one-shot HSE06 on r2SCAN+rVV10 orbitals and geometries gives an m-Hf0.5Zr0.5O2 (100) slab in vacuum (P21/c, 8 cation layers) (Hf and Zr in alternate planes, bare) (remark: not checked against measurements) a surface energy per unit area (mean of both faces) of 1.72 J/m^2 and an energy above the bulk monoclinic (P21/c) polymorph of 367.7 meV per cation. r2SCAN on r2SCAN+rVV10 geometries gives an m-HfO2 (010) slab in vacuum (P21/c, 6 cation layers) (with 1 HF taken up on each face per 26 Å² cell) (remark: not checked against measurements) a surface energy per unit area (mean of both faces, relative to the crystal and free HF at 0 K) of 0.35 J/m^2, an E_rel w.r.t. monoclinic P21/c bulk and HF(g) at 0 K of 95.2 meV per cation and a mean HF uptake energy per molecule, relative to the adsorbate-free film (negative if downhill) of -2.000 eV. r2SCAN+rVV10 gives a freestanding ZrO2 membrane with (010) faces and 6 cation layers, derived from the polar oIII polymorph (Pca2_1) (polar axis c, at -1.5% biaxial strain, bare) (remark: not checked against measurements) a surface energy per unit area (mean of both faces, relative to the equally strained crystal) of 2.16 J/m^2, a relative energy (unstrained monoclinic P21/c bulk taken as zero) of 639.7 meV per cation, a ΔE_bulk of the parent crystal at the same strain vs. the strain-free m-phase (P21/c) of 54.0 meV per cation and an absolute value of the vacuum-level discontinuity across the film of 0.00 eV.